Pt4Te5S3 (P3m1); LDA (remark: doubtful: it includes the strain energy of another functional's geometry); alloy formation enthalpy from the P-3m1 parent compounds PtS2 and PtTe2: 47.93 meV per atom